DFT results

According to HISS, substitutional zinc (Zn_Hf) near the interface in an amorphous HfO2-on-In3GaZn2O8 stack, both layers amorphous (2.5 Å into the amorphous HfO2 from interface 2, at a site bonded to 7 O) (remark: one site in one model; a metastable level in HSE06; includes a wider rearrangement of the stack; involves a charge at which the stack's own anions bond to each other; the same calculation in HSE06 missed its lab check) has a transition level above valence band of amorphous In3GaZn2O8 (0/-1) of 2.79 eV.
At the hybrid DFT (HSE06) level, near-interfacial V_O defect with one N atom added, a-Al2O3 on a-In3GaZn2O8 (0.4 Å into the amorphous Al2O3 from interface 2) (remark: one site in one model; a metastable level; the defect moves or rebonds away from this site; includes a wider rearrangement of the stack; this method missed its lab check) shows a transition level above valence band of amorphous In3GaZn2O8 (+4/+3) of 1.96 eV and a transition level above valence band of amorphous In3GaZn2O8 (+3/+2) of 0.94 eV.